DFT results

According to DFT-r2SCAN, Y₃Ga₃In₂N₈ [P2/m, No. 10] has a cell volume per atom of 12.7 A^3/atom.